[transition-state theory on optB88-vdW//r2SCAN+rVV10] pristine Mo(110), trimethylgallium adsorbed on a full inhibitor layer of aniline (bound by aniline → C6H6N* + ½ H2; 2.6 per nm²), lateral cell area: 1.54 nm² (remark: not checked against measurements; with estimated vibrations): activation energy for molecular desorption from the Arrhenius equation at 250 °C = 0.64 eV, log10 of the rate coefficient for molecular desorption in s⁻¹ at 150 °C = 8.4, log10 of the rate coefficient for molecular desorption in s⁻¹ at 250 °C = 9.9, log10 of the rate coefficient for molecular desorption in s⁻¹ at 350 °C = 10.9
[LAK] interstitial Cl atom in a symmetric Mo(110)/amorphous Al2O3/Mo(110) structure, 2.6 Å from the terminating plane of the electrode at interface 1, density per area 8.9×10¹³ cm⁻² (remark: one site in one model; only its sign was checked against measurements): shift of the metal/oxide barrier for electrons (positive toward higher effective work function) = 0.21 eV
[optB88-vdW//r2SCAN+rVV10] (0001) surface of β-Si3N4 bearing 6.0 chlorine atoms and 6.0 NH groups per square nanometer, butanethiol adsorbed, lateral cell area: 1.50 nm² (remark: not checked against measurements): ΔE_ads for the molecularly adsorbed state (negative = stable) = -0.49 eV
[r2SCAN+rVV10] bare α-Al2O3 (0001) substrate, C atom (bonded to 3 C and Ru; one of 2 alike) of intact adsorbed Ru(EtCp)2, adsorbate coverage of 0.73 per nm²: smallest bond length d(C–C) = 1.42 Å, maximum bond distance r_max(C–C) = 1.50 Å, carbon–ruthenium bond length = 2.21 Å, height above the topmost non-hydrogen atom of the adsorbate-free surface = 3.9 Å
[HSE06] fluorite calcium difluoride, interstitial H, in the lowest-energy configuration along its migration path (remark: a rival form or path lies close; not checked against measurements): Ω_rel for q = -1 with E_F at the valence-band maximum = 8.6 Å3, Ω_rel for q = -1 with E_F at the conduction-band minimum = -3.6 Å3
[LDA] Be-substituted Pbca ZrO2 (antipolar orthorhombic), Be/(all cations) = 3.12%, compensating O vacancy site fraction = 1.56%, fully relaxed, single Zr31BeO63 SQS (remark: not checked against measurements): energy difference from the polar Pca2_1 phase, E − E(Pca2_1) = -13.3 meV per formula unit
[LAK ΔSCF on r2SCAN geometries] amorphous Ga2O3, Ga atom (neighbours O at 1.86, 1.86, 1.87 and 1.90 Å; nearest metal Ga at 2.85 Å), defect-free, quenched sample 3 (remark: not checked against measurements; a learned potential made the glass): Ga 2p XPS binding energy shift vs. the mean over Ga atoms in the defect-free film = 0.22 eV
[HISS] stack of HfO2/SiO2 on Si0.5Ge0.5(001) strained to Si, interface 4, the lower (001) face of Si0.5Ge0.5 against SiO2 (remark: one small model of the interface; the alloy is an ordered stand-in; the same calculation in HSE06 missed its lab check): VBO, Si0.5Ge0.5 relative to a-SiO2, E_v(Si0.5Ge0.5) − E_v(a-SiO2) = 4.85 eV, conduction band offset, E_C(a-SiO2) − E_C(Si0.5Ge0.5) = 2.71 eV